Calculated properties

crystal & case & functional & remark & result \\
\hline
amorphous Si66Ca34 oxynitride with 52% N & - & r2SCAN+rVV10 & a learned potential made the glass & harmonic heat capacity (100 K) 0.243 J/(g K); harmonic heat capacity (150 K) 0.393 J/(g K); harmonic heat capacity (200 K) 0.518 J/(g K); harmonic heat capacity (250 K) 0.621 J/(g K); harmonic heat capacity (300 K) 0.706 J/(g K); harmonic heat capacity (400 K) 0.828 J/(g K) \\
non-crystalline O66.67Si33.33 & N interstitial, site-averaged & DFT-HSE06 & this method missed its lab check; a learned potential made the glass; HSE06 spreads holes too much in silica & vertical level above valence band (charge +1 to 0) 4.43 eV; vertical level below conduction band (charge +1 to 0) 3.06 eV; vertical level above valence band (charge 0 to +1) 0.51 eV; vertical level below conduction band (charge 0 to +1) 6.98 eV; vertical level above valence band (charge 0 to -1) 7.13 eV; vertical level below conduction band (charge 0 to -1) 0.36 eV \\